Computed values

compound & symmetry & functional & undoped Seebeck coefficient (900 K) [μV/K] \\
\hline
BaSr5Te6 & C2/m & r2SCAN with spin–orbit coupling & -307 \\